Simulation summary

r²SCAN predicts that LiMg6Zn2ScO10 (C2/m) has a density of 4.27 g/cm³, a decomposition energy ΔE_d (compound minus competing phases) of 30 meV/atom and an atomization energy per atom of 5.09 eV per atom.

VASP (PBE) gives Rh-on-Rh(100) growth (substrate temperature 490 K, deposition rate 0.03 ML/s) an on-terrace diffusion activation energy E_a of 0.800 eV, an activation barrier for downward interlayer transport of 1.03 eV, a log10 of the number of islands per cm² of 12.54, an uncovered fraction of the seed surface after depositing 1 ML of 31.1 % and a proportion of atoms substituted into the seed layer by exchange of 0.0 %.

r²SCAN gives MgPd2Zn (Fm-3m) a density of 8.56 g/cm³, an atomization energy per atom of 3.50 eV per atom and a total DOS at the Fermi energy of 0.40 per eV per atom.

HSE (33% exact exchange) defect energies in mass action predicts that SnO, doped with 10^19.1 cm⁻³ Na, grown at 620 °C with anion share 1 has a log10 p (cm^-3) of 18.95, a log10 of the compensating charge density in e/cm³ of 14.49 and a dopant chemical potential relative to saturation of -0.133 eV.

r2SCAN+rVV10 gives orthorhombic KMgCl3 an enthalpy of formation of -2.28 eV per atom.

r²SCAN predicts that D03 LaMg3 has a magnetization M of 0.00 Bohr magnetons per atom.

r²SCAN gives BaLu2O4 (Fd-3m) a density of 7.81 g/cm³ and an atomization energy per atom of 6.68 eV per atom.

learned potential, on a structure that it relaxed and DFT didn't predicts that the YNi2Cu3(10-10) surface (P6/mmm) has an adsorption energy of atomic carbon with the structure optimized and evaluated by a machine-learning potential of 2.29 eV, an adsorption energy of atomic oxygen with the structure optimized and evaluated by a machine-learning potential of -2.24 eV and an adsorption energy of C relative to that of O from a machine-learned potential (structures relaxed with the same potential) of 4.53 eV.